Computed values

r2SCAN+rVV10 run on 7-ML WS2 with AbA/BcB/CaC/AbA/BcB/CaC/AbA interlayer registry, stacking written from the bottom layer up, anion sites capitalized (remark: not checked against measurements) finished: atom-averaged electrostatic potential of layer 5 minus that of layer 4 (counting from the bottom) = -55.4 mV, areal density of electrons transferred upward from layer 4 to layer 5 = 1.70 ×10¹² cm⁻², atom-averaged electrostatic potential of layer 6 minus that of layer 5 (counting from the bottom) = -55.4 mV, areal density of electrons transferred upward from layer 5 to layer 6 = 1.69 ×10¹² cm⁻², atom-averaged electrostatic potential of layer 7 minus that of layer 6 (counting from the bottom) = -60.5 mV, areal density of electrons transferred upward from layer 6 to layer 7 = 1.75 ×10¹² cm⁻²
r2SCAN+rVV10 run on stack of 5 WSe2 monolayers arranged AbA, BcB, CaC, AbA, BcB from bottom to top, stacking written from the bottom layer up, anion sites capitalized (remark: not checked against measurements) finished: atom-averaged electrostatic potential of layer 5 minus that of layer 4 (counting from the bottom) = -54.7 mV, areal density of electrons transferred upward from layer 4 to layer 5 = 1.49 ×10¹² cm⁻²
r2SCAN+rVV10 run on 5-layer stack of BN in Ab Bc Ca Ac Ba stacking, stacking written from the bottom layer up, anion sites capitalized (remark: not checked against measurements) finished: atom-averaged electrostatic potential of layer 5 minus that of layer 4 (counting from the bottom) = -142.2 mV, areal density of electrons transferred upward from layer 4 to layer 5 = 3.29 ×10¹² cm⁻²